Q: What does mTASK give for the (10-11) surface of rhombohedral MgHfO3 in R-3 (d_slab = 17.5 Å)?
A: The VBM depth below vacuum is 6.22 eV.

Q: What does r²SCAN give for the (11-20) surface of 2H-GaP (d_slab = 7.7 Å)?
A: The VBM depth below vacuum is 5.78 eV.
In experiments on GaP (F-43m), the ionisation energy is 5.86 eV.

Q: What does MS1 give for the (100) surface of orthorhombic CdHg2S3 in Cmc2_1 (d_slab = 12.4 Å)?
A: The VBM depth below vacuum is 5.33 eV.

Task: estimate the LDA+U result for the (001) surface of monoclinic Al2V2O7 in C2/c (d_slab = 9.7 Å).
Answer: VBM depth below vacuum 6.10 eV

Task: estimate the vdW-DF-cx result for the (101) surface of tetragonal MgS in P4_2/mnm (d_slab = 10.5 Å).
Answer: VBM depth below vacuum 6.30 eV

Task: estimate the MS1 result for the (101) surface of Rb2TeAt6 in I4/m (6.7 Å film).
Answer: VBM depth below vacuum 5.66 eV

Task: estimate the GGA-PBEsol result for the (100) surface of tetragonal Mg2HgZnS4 in I-42m (d_slab = 11.3 Å).
Answer: VBM depth below vacuum 5.85 eV

Task: estimate the HISS result for the (010) surface of monoclinic SrAuSbSe3 in P2_1/m (d_slab = 4.0 Å).
Answer: VBM depth below vacuum 5.13 eV